Calculated properties

When aluminum at the silicon position (site 3 of 3) in tetragonal Sn$_3$Si$_5$Ge$_8$ (I-4) (on 1 of 10 sublattice sites) is calculated with DFT-HSE06, the calculated largest gap near E$_F$ is 0.822 eV and the calculated energy separation between the highest filled and lowest empty states is 0.000 eV.
We ran DFT-r2SCAN on the (100) facet of tetragonal ZnAcPO (P4/nmm) (10.2 Å thick film) and found that its γ$_{surf}$ is 0.95 J/m2.
When zinc at the aluminum position (4-fold site) in tetragonal Al$_3$CuPt$_4$Sr$_2$ (P-4m2) (on 1 of 12 sublattice sites) is calculated with DFT (LDA), the density of states within about 0.4 eV of the Fermi energy is 0.433 states/eV per atom.
When the (100) facet of tetragonal PtRh$_2$Ru (I4/mmm) (9.5 Å thick film) is calculated with DFT-PBEsol, the vacuum work function is 5.29 eV.